Simulation summary

La2Rh3PtSn4 in P-4m2
functional: r2SCAN
remark: elastically unstable
elastic stiffness constant C11: 148 GPa
elastic stiffness constant C12: 73.3 GPa
elastic stiffness constant C13: 116 GPa
elastic stiffness constant C33: 151 GPa
elastic stiffness constant C44: 4.7 GPa
elastic stiffness constant C66: -5.9 GPa

Pd13Ge2 in P-1, No. 2
functional: r2SCAN
elastic stiffness constant C11: 228 GPa
elastic stiffness constant C12: 140 GPa
elastic stiffness constant C13: 137 GPa
elastic stiffness constant C22: 220 GPa
elastic stiffness constant C23: 157 GPa
elastic stiffness constant C33: 193 GPa

V3(PO4)4 in P2_1/c, No. 14
functional: r2SCAN+U
elastic stiffness constant C46: 9.0 GPa

NbPd6Ga in P4/mmm, No. 123
functional: r2SCAN
elastic stiffness constant C11: 277 GPa
elastic stiffness constant C12: 154 GPa
elastic stiffness constant C13: 152 GPa
elastic stiffness constant C33: 263 GPa
elastic stiffness constant C44: 97.6 GPa
elastic stiffness constant C66: 106 GPa

Zr2AuAl2 in C2/m, No. 12
functional: r2SCAN
elastic stiffness constant C44: 85.1 GPa
elastic stiffness constant C55: 60.1 GPa
elastic stiffness constant C66: 71.4 GPa
elastic stiffness constant C15: 2.2 GPa
elastic stiffness constant C25: 2.3 GPa
elastic stiffness constant C35: 7.1 GPa

La4Ni2N in C2/m, No. 12
functional: r2SCAN
elastic stiffness constant C44: 17.1 GPa
elastic stiffness constant C55: 25.7 GPa
elastic stiffness constant C66: 14.3 GPa
elastic stiffness constant C15: -4.0 GPa
elastic stiffness constant C25: -9.5 GPa
elastic stiffness constant C35: 2.3 GPa

Pd3Pt2Cu in P4/mmm
functional: r2SCAN
elastic stiffness constant C11: 316 GPa
elastic stiffness constant C12: 134 GPa
elastic stiffness constant C13: 183 GPa
elastic stiffness constant C33: 239 GPa
elastic stiffness constant C44: 86.0 GPa
elastic stiffness constant C66: 41.4 GPa

YAgGa in Imm2, No. 44
functional: r2SCAN
elastic stiffness constant C11: 164 GPa
elastic stiffness constant C12: 41.2 GPa
elastic stiffness constant C13: 63.9 GPa
elastic stiffness constant C22: 136 GPa
elastic stiffness constant C23: 47.5 GPa
elastic stiffness constant C33: 154 GPa

Ag2RhGa in P4/mmm, No. 123
functional: r2SCAN
elastic stiffness constant C11: 200 GPa
elastic stiffness constant C12: 150 GPa
elastic stiffness constant C13: 104 GPa
elastic stiffness constant C33: 194 GPa
elastic stiffness constant C44: 62.7 GPa
elastic stiffness constant C66: 92.4 GPa

CrSnTe3 in P2_1/m, No. 11
functional: r2SCAN+rVV10
elastic stiffness constant C11: 79.4 GPa
elastic stiffness constant C12: 24.2 GPa
elastic stiffness constant C13: 21.4 GPa
elastic stiffness constant C22: 79.3 GPa
elastic stiffness constant C23: 16.8 GPa
elastic stiffness constant C33: 38.4 GPa

YAsO in Imm2, No. 44
functional: r2SCAN
elastic stiffness constant C44: 16.0 GPa
elastic stiffness constant C55: 91.4 GPa
elastic stiffness constant C66: 12.9 GPa

ScPd6Cu in Fm-3m
functional: r2SCAN
elastic stiffness constant C11: 190 GPa
elastic stiffness constant C12: 153 GPa
elastic stiffness constant C44: 76.6 GPa